compound, symmetry, system, method, remark, result
Cu2 S3 Si1, "P31, No. 144", -, r2SCAN meta-GGA, -, net magnetic moment μ 0.0 μB per atom
Cu3 Ir8 Li4 Sb4 Sc3 Sn6 Zr7, "P2, No. 3", (32-1) surface plane, r2SCAN meta-GGA, may be polar, γ_surf 1.6 J/m2